At the HSE06 level, Be_{Zr} in m-zirconium(IV) oxide (lowest-energy configuration for each charge state) (remark: not checked against measurements) shows a formation energy change ΔE_form at the VBM for defect charge -2 and a -1.5% hydrostatic change in cell volume of 80 meV, a formation energy change ΔE_form at the VBM for defect charge -2 and a +1.5% hydrostatic change in cell volume of -43 meV, a change in defect formation energy at -2% biaxial strain in the (001) plane for charge state -2, with the Fermi level at the VBM of 206 meV, a change in defect formation energy at +2% biaxial strain in the (001) plane for charge state -2, with the Fermi level at the VBM of -179 meV, a ΔE^f (q = -2, E_F = E_v, σ ∥ [100], ε = -1%) of 104 meV and a ΔE^f (q = -2, E_F = E_v, σ ∥ [100], ε = +1%) of -103 meV.
According to HSE06, the Ga_{Si}–Mn_{i} pair in diamond cubic elemental silicon (lowest-energy configuration for each charge state) has a formation energy change ΔE_form at the VBM for defect charge +1 and a -1.5% hydrostatic change in cell volume of 121 meV, a formation energy change ΔE_form at the VBM for defect charge +1 and a +1.5% hydrostatic change in cell volume of -117 meV, a change in defect formation energy at -2% biaxial strain in the (001) plane, most favorable orientation, charge state +1, Fermi level at the VBM of 295 meV, a change in defect formation energy at +2% biaxial strain in the (001) plane, most favorable orientation, charge state +1, Fermi level at the VBM of -31 meV, an E_form(ε = -1%) − E_form(ε = 0), uniaxial σ ∥ [110], q = +1, E_F = E_V, lowest-energy orientation of 115 meV and an E_form(ε = +1%) − E_form(ε = 0), uniaxial σ ∥ [110], q = +1, E_F = E_V, lowest-energy orientation of -12 meV.
At the HSE06 level, Si on Hf's site next to interstitial N in monoclinic HfO2 [P21/c] (in its lowest form at each charge) (remark: the supercell may bias an open shell's anisotropy; not checked against measurements) shows a formation energy change ΔE_form at the VBM for defect charge +2 and a -1.5% hydrostatic change in cell volume of 102 meV, a formation energy change ΔE_form at the VBM for defect charge +2 and a +1.5% hydrostatic change in cell volume of -136 meV, a change in defect formation energy at -2% biaxial strain in the (001) plane for charge state +2, with the Fermi level at the VBM of 23 meV, a change in defect formation energy at +2% biaxial strain in the (001) plane for charge state +2, with the Fermi level at the VBM of -284 meV, a ΔE^f (q = +2, E_F = E_v, σ ∥ [100], ε = -1%) of -61 meV and a ΔE^f (q = +2, E_F = E_v, σ ∥ [100], ε = +1%) of 54 meV.
At the HSE06 level, the Hf_{In}–V_{In} pair in InGaZnO4 (indium gallium zinc oxide) [P2/m] (ordered cation arrangement, most stable geometry at each charge q) (remark: not checked against measurements) shows a formation energy change ΔE_form at the VBM for defect charge -2 and a -1.5% hydrostatic change in cell volume of -7 meV, a formation energy change ΔE_form at the VBM for defect charge -2 and a +1.5% hydrostatic change in cell volume of -1 meV, a change in defect formation energy at -2% biaxial strain in the (001) plane for charge state -2, with the Fermi level at the VBM of -72 meV, a change in defect formation energy at +2% biaxial strain in the (001) plane for charge state -2, with the Fermi level at the VBM of -59 meV, a ΔE^f (q = -2, E_F = E_v, σ ∥ [100], ε = -1%) of -13 meV and a ΔE^f (q = -2, E_F = E_v, σ ∥ [100], ε = +1%) of 4 meV.
At the HSE06 level, the B_{Si}–V_{C} pair in 4H-carborundum [P6_3mc] (lowest-energy configuration for each charge state) (remark: not checked against measurements) shows a formation energy relative to the unstrained crystal at -1.5% hydrostatic volume strain, defect charge 0 of -151 meV, a formation energy relative to the unstrained crystal at +1.5% hydrostatic volume strain, defect charge 0 of 135 meV, an E_form(ε_biax = -2%) − E_form(ε_biax = 0), (001) plane, q = 0 of -566 meV, an E_form(ε_biax = +2%) − E_form(ε_biax = 0), (001) plane, q = 0 of 384 meV, a formation enthalpy change of the defect in charge state 0 with uniaxial loading along [100] to -1% strain, preferred orientation of -222 meV and a formation enthalpy change of the defect in charge state 0 with uniaxial loading along [100] to +1% strain, preferred orientation of 24 meV.
According to RPBE, Ir_{Ni} in Ni (nickel) [Fm-3m] (remark: this method missed its lab check) has a hydrostatic strain-induced shift in formation energy at ΔV/V = -1.5% of 78 meV, a hydrostatic strain-induced shift in formation energy at ΔV/V = +1.5% of -72 meV, a strain-induced change in formation energy, (111) biaxial strain of -2% of 168 meV, a strain-induced change in formation energy, (111) biaxial strain of +2% of -119 meV, a strain-induced shift in formation energy, uniaxial stress along [100], ε = -1% of 16 meV and a strain-induced shift in formation energy, uniaxial stress along [100], ε = +1% of -13 meV.
At the HSE06 level, Co_{Si} in sinoite (disilicon dinitride oxide) (lowest-energy configuration for each charge state) (remark: the supercell may bias an open shell's anisotropy; not checked against measurements) shows a formation energy change ΔE_form at the VBM for defect charge -1 and a -1.5% hydrostatic change in cell volume of 132 meV, a formation energy change ΔE_form at the VBM for defect charge -1 and a +1.5% hydrostatic change in cell volume of -138 meV, a change in defect formation energy at -2% biaxial strain in the (001) plane for charge state -1, with the Fermi level at the VBM of 296 meV, a change in defect formation energy at +2% biaxial strain in the (001) plane for charge state -1, with the Fermi level at the VBM of -362 meV, a ΔE^f (q = -1, E_F = E_v, σ ∥ [100], ε = -1%) of 89 meV and a ΔE^f (q = -1, E_F = E_v, σ ∥ [100], ε = +1%) of -98 meV.
At the HSE06 level, interstitial N next to interstitial N in wurtzite GaN [P63mc] (in its lowest form at each charge) (remark: not checked against measurements) shows a formation energy change ΔE_form at the VBM for defect charge +1 and a -1.5% hydrostatic change in cell volume of 369 meV, a formation energy change ΔE_form at the VBM for defect charge +1 and a +1.5% hydrostatic change in cell volume of -357 meV, a change in defect formation energy at -2% biaxial strain in the (001) plane for charge state +1, with the Fermi level at the VBM of 1212 meV, a change in defect formation energy at +2% biaxial strain in the (001) plane for charge state +1, with the Fermi level at the VBM of -1010 meV, an E_form(ε = -1%) − E_form(ε = 0), uniaxial σ ∥ [100], q = +1, E_F = E_V, lowest-energy orientation of 76 meV and an E_form(ε = +1%) − E_form(ε = 0), uniaxial σ ∥ [100], q = +1, E_F = E_V, lowest-energy orientation of -245 meV.
At the HSE06 level, F on O's site next to interstitial H in HfSiO4 [I41/amd] (in its lowest form at each charge) (remark: not checked against measurements) shows a formation energy relative to the unstrained crystal at -1.5% hydrostatic volume strain, defect charge 0 of 46 meV, a formation energy relative to the unstrained crystal at +1.5% hydrostatic volume strain, defect charge 0 of -61 meV, an E_form(ε_biax = -2%) − E_form(ε_biax = 0), (001) plane, q = 0 of -9 meV, an E_form(ε_biax = +2%) − E_form(ε_biax = 0), (001) plane, q = 0 of -25 meV, a formation enthalpy change of the defect in charge state 0 with uniaxial loading along [100] to -1% strain, preferred orientation of -9 meV and a formation enthalpy change of the defect in charge state 0 with uniaxial loading along [100] to +1% strain, preferred orientation of -14 meV.
At the HSE06 level, F on O's site next to F on O's site in HfZrO4 [Pc] (an ordered alloy, in its lowest form at each charge) (remark: the pair may not be bound; not checked against measurements) shows a formation energy change ΔE_form at the VBM for defect charge +2 and a -1.5% hydrostatic change in cell volume of 31 meV, a formation energy change ΔE_form at the VBM for defect charge +2 and a +1.5% hydrostatic change in cell volume of -45 meV, a change in defect formation energy at -2% biaxial strain in the (001) plane for charge state +2, with the Fermi level at the VBM of 70 meV, a change in defect formation energy at +2% biaxial strain in the (001) plane for charge state +2, with the Fermi level at the VBM of -101 meV, a ΔE^f (q = +2, E_F = E_v, σ ∥ [100], ε = -1%) of 55 meV and a ΔE^f (q = +2, E_F = E_v, σ ∥ [100], ε = +1%) of -53 meV.
According to HSE06, the V_{Si}–H_{i} pair in zinc-blende SiGe (ordered phase of the alloy, minimum-energy defect configuration at each q) (remark: not checked against measurements) has a formation energy change ΔE_form at the VBM for defect charge +1 and a -1.5% hydrostatic change in cell volume of -29 meV, a formation energy change ΔE_form at the VBM for defect charge +1 and a +1.5% hydrostatic change in cell volume of 10 meV and an E_form(ε = +1%) − E_form(ε = 0), uniaxial σ ∥ [110], q = +1, E_F = E_V, lowest-energy orientation of -8 meV.
At the HSE06 level, Ta on Si's site in β-Si3N4 [P63/m] (in its lowest form at each charge) (remark: the supercell may bias an open shell's anisotropy; not checked against measurements) shows a formation energy relative to the unstrained crystal at -1.5% hydrostatic volume strain, defect charge 0 of 252 meV, a formation energy relative to the unstrained crystal at +1.5% hydrostatic volume strain, defect charge 0 of -249 meV, an E_form(ε_biax = -2%) − E_form(ε_biax = 0), (001) plane, q = 0 of 353 meV, an E_form(ε_biax = +2%) − E_form(ε_biax = 0), (001) plane, q = 0 of -378 meV, a formation enthalpy change of the defect in charge state 0 with uniaxial loading along [100] to -1% strain, preferred orientation of -9 meV and a formation enthalpy change of the defect in charge state 0 with uniaxial loading along [100] to +1% strain, preferred orientation of -116 meV.
At the HSE06 level, Ti on Ga's site next to interstitial O in beta-Ga2O3 [C2/m] (in its lowest form at each charge) (remark: not checked against measurements) shows a formation energy change ΔE_form at the VBM for defect charge -1 and a -1.5% hydrostatic change in cell volume of 210 meV, a formation energy change ΔE_form at the VBM for defect charge -1 and a +1.5% hydrostatic change in cell volume of -205 meV, a change in defect formation energy at +2% biaxial strain in the (001) plane for charge state -1, with the Fermi level at the VBM of -500 meV, a ΔE^f (q = -1, E_F = E_v, σ ∥ [100], ε = -1%) of 22 meV and a ΔE^f (q = -1, E_F = E_v, σ ∥ [100], ε = +1%) of -24 meV.
At the HSE06 level, the V_{Ca}–H_{i} pair in cubic calcium difluoride (lowest-energy configuration for each charge state) (remark: not checked against measurements) shows a formation energy change ΔE_form at the VBM for defect charge -1 and a -1.5% hydrostatic change in cell volume of 77 meV, a formation energy change ΔE_form at the VBM for defect charge -1 and a +1.5% hydrostatic change in cell volume of -86 meV, a change in defect formation energy at -2% biaxial strain in the (001) plane, most favorable orientation, charge state -1, Fermi level at the VBM of 29 meV, a change in defect formation energy at +2% biaxial strain in the (001) plane, most favorable orientation, charge state -1, Fermi level at the VBM of -371 meV, an E_form(ε = -1%) − E_form(ε = 0), uniaxial σ ∥ [110], q = -1, E_F = E_V, lowest-energy orientation of 4 meV and an E_form(ε = +1%) − E_form(ε = 0), uniaxial σ ∥ [110], q = -1, E_F = E_V, lowest-energy orientation of -48 meV.
According to HSE06, the As_{Ge}–H_{i} pair in diamond-cubic germanium [Fd-3m] (lowest-energy configuration for each charge state) has a formation energy relative to the unstrained crystal at -1.5% hydrostatic volume strain, defect charge 0 of 42 meV, a formation energy relative to the unstrained crystal at +1.5% hydrostatic volume strain, defect charge 0 of -42 meV, a change in defect formation energy at -2% biaxial strain in the (001) plane, most favorable orientation, charge state 0 of 64 meV, a change in defect formation energy at +2% biaxial strain in the (001) plane, most favorable orientation, charge state 0 of -81 meV, a formation enthalpy change of the defect in charge state 0 with uniaxial loading along [110] to -1% strain, preferred orientation of 3 meV and a formation enthalpy change of the defect in charge state 0 with uniaxial loading along [110] to +1% strain, preferred orientation of -34 meV.
At the HSE06 level, the B_{Al}–V_{Al} pair in wurtzite aluminium nitride [P6_3mc] (lowest-energy configuration for each charge state) (remark: not checked against measurements) shows a formation energy change ΔE_form at the VBM for defect charge -3 and a -1.5% hydrostatic change in cell volume of -77 meV, a formation energy change ΔE_form at the VBM for defect charge -3 and a +1.5% hydrostatic change in cell volume of 55 meV, a change in defect formation energy at -2% biaxial strain in the (001) plane for charge state -3, with the Fermi level at the VBM of 534 meV, a change in defect formation energy at +2% biaxial strain in the (001) plane for charge state -3, with the Fermi level at the VBM of -736 meV, an E_form(ε = -1%) − E_form(ε = 0), uniaxial σ ∥ [100], q = -3, E_F = E_V, lowest-energy orientation of 92 meV and an E_form(ε = +1%) − E_form(ε = 0), uniaxial σ ∥ [100], q = -3, E_F = E_V, lowest-energy orientation of -170 meV.
According to HSE06, F on O's site next to a vacancy of O in theta-Al2O3 [C2/m] (in its lowest form at each charge) (remark: the supercell may bias an open shell's anisotropy; not checked against measurements) has a formation energy relative to the unstrained crystal at -1.5% hydrostatic volume strain, defect charge 0 of 20 meV, a formation energy relative to the unstrained crystal at +1.5% hydrostatic volume strain, defect charge 0 of -28 meV, an E_form(ε_biax = -2%) − E_form(ε_biax = 0), (001) plane, q = 0 of -113 meV, a ΔE^f (q = 0, σ ∥ [100], ε = -1%) of 14 meV and a ΔE^f (q = 0, σ ∥ [100], ε = +1%) of -17 meV.
According to HSE06, Sc on In's site in bixbyite In2O3 [Ia-3] (in its lowest form at each charge) (remark: the supercell may bias an open shell's anisotropy; not checked against measurements) has a formation energy change ΔE_form at the VBM for defect charge +1 and a -1.5% hydrostatic change in cell volume of -12 meV, a formation energy change ΔE_form at the VBM for defect charge +1 and a +1.5% hydrostatic change in cell volume of 9 meV, a change in defect formation energy at -2% biaxial strain in the (001) plane, most favorable orientation, charge state +1, Fermi level at the VBM of -102 meV, an E_form(ε = -1%) − E_form(ε = 0), uniaxial σ ∥ [110], q = +1, E_F = E_V, lowest-energy orientation of -29 meV and an E_form(ε = +1%) − E_form(ε = 0), uniaxial σ ∥ [110], q = +1, E_F = E_V, lowest-energy orientation of -7 meV.
According to HSE06, Ag on Ge's site in rutile GeO2 [P42/mnm] (in its lowest form at each charge) (remark: the supercell may bias an open shell's anisotropy; not checked against measurements) has a formation energy relative to the unstrained crystal at -1.5% hydrostatic volume strain, defect charge 0 of 187 meV, a formation energy relative to the unstrained crystal at +1.5% hydrostatic volume strain, defect charge 0 of -180 meV, an E_form(ε_biax = -2%) − E_form(ε_biax = 0), (001) plane, q = 0 of 359 meV, an E_form(ε_biax = +2%) − E_form(ε_biax = 0), (001) plane, q = 0 of -295 meV, a ΔE^f (q = 0, σ ∥ [100], ε = -1%) of 42 meV and a ΔE^f (q = 0, σ ∥ [100], ε = +1%) of -48 meV.
At the HSE06 level, N on C's site next to O on C's site in C [Fd-3m] (in its lowest form at each charge) shows a formation energy change ΔE_form at the VBM for defect charge -1 and a -1.5% hydrostatic change in cell volume of 192 meV, a formation energy change ΔE_form at the VBM for defect charge -1 and a +1.5% hydrostatic change in cell volume of -190 meV, a change in defect formation energy at -2% biaxial strain in the (001) plane, most favorable orientation, charge state -1, Fermi level at the VBM of -91 meV, a change in defect formation energy at +2% biaxial strain in the (001) plane, most favorable orientation, charge state -1, Fermi level at the VBM of -910 meV, an E_form(ε = -1%) − E_form(ε = 0), uniaxial σ ∥ [110], q = -1, E_F = E_V, lowest-energy orientation of -172 meV and an E_form(ε = +1%) − E_form(ε = 0), uniaxial σ ∥ [110], q = -1, E_F = E_V, lowest-energy orientation of -234 meV.
According to HSE06, N_{O} in wurtzite zinc monoxide [P6_3mc] (lowest-energy configuration for each charge state) (remark: not checked against measurements) has a formation energy change ΔE_form at the VBM for defect charge -1 and a -1.5% hydrostatic change in cell volume of 9 meV, a formation energy change ΔE_form at the VBM for defect charge -1 and a +1.5% hydrostatic change in cell volume of -12 meV, a change in defect formation energy at -2% biaxial strain in the (001) plane for charge state -1, with the Fermi level at the VBM of -13 meV, a change in defect formation energy at +2% biaxial strain in the (001) plane for charge state -1, with the Fermi level at the VBM of 4 meV, an E_form(ε = -1%) − E_form(ε = 0), uniaxial σ ∥ [100], q = -1, E_F = E_V, lowest-energy orientation of -19 meV and an E_form(ε = +1%) − E_form(ε = 0), uniaxial σ ∥ [100], q = -1, E_F = E_V, lowest-energy orientation of -16 meV.
According to HSE06, interstitial W in zinc-blende GaAs [F-43m] (in its lowest form at each charge) has a formation energy relative to the unstrained crystal at -1.5% hydrostatic volume strain, defect charge 0 of 44 meV, a formation energy relative to the unstrained crystal at +1.5% hydrostatic volume strain, defect charge 0 of -40 meV, a change in defect formation energy at -2% biaxial strain in the (001) plane, most favorable orientation, charge state 0 of 75 meV, a change in defect formation energy at +2% biaxial strain in the (001) plane, most favorable orientation, charge state 0 of -56 meV, a formation enthalpy change of the defect in charge state 0 with uniaxial loading along [110] to -1% strain, preferred orientation of 13 meV and a formation enthalpy change of the defect in charge state 0 with uniaxial loading along [110] to +1% strain, preferred orientation of -18 meV.
At the HSE06 level, the B_{Mg}–F_{O} pair in rock-salt magnesium monoxide (lowest-energy configuration for each charge state) (remark: the supercell may bias an open shell's anisotropy; not checked against measurements) shows a formation energy change ΔE_form at the VBM for defect charge +1 and a -1.5% hydrostatic change in cell volume of 45 meV, a formation energy change ΔE_form at the VBM for defect charge +1 and a +1.5% hydrostatic change in cell volume of -52 meV, a change in defect formation energy at -2% biaxial strain in the (001) plane, most favorable orientation, charge state +1, Fermi level at the VBM of 72 meV, a change in defect formation energy at +2% biaxial strain in the (001) plane, most favorable orientation, charge state +1, Fermi level at the VBM of -151 meV, an E_form(ε = -1%) − E_form(ε = 0), uniaxial σ ∥ [110], q = +1, E_F = E_V, lowest-energy orientation of 13 meV and an E_form(ε = +1%) − E_form(ε = 0), uniaxial σ ∥ [110], q = +1, E_F = E_V, lowest-energy orientation of -26 meV.
According to GGA-PBEsol, Ag_{Zr} in rock-salt zirconium(III) nitride (remark: not checked against measurements) has a hydrostatic strain-induced shift in formation energy at ΔV/V = -1.5% of 58 meV, a hydrostatic strain-induced shift in formation energy at ΔV/V = +1.5% of -60 meV, a strain-induced change in formation energy, (001) biaxial strain of -2% of 81 meV, a strain-induced change in formation energy, (001) biaxial strain of +2% of -172 meV, a strain-induced shift in formation energy, uniaxial stress along [100], ε = -1% of 18 meV and a strain-induced shift in formation energy, uniaxial stress along [100], ε = +1% of -34 meV.